First-principles data

| compound | case | theory | remark | ⟨ε_∞⟩ |
|---|---|---|---|---|
| monoclinic (P21/c) Hf0.5Zr0.5O2 with Y on 3.12% of the cation sites and Ta on 3.12% of the cation sites | stress-free, one quasi-random Hf15Zr15YTaO64 cell | r2SCAN+rVV10 | not checked against measurements | 4.75 |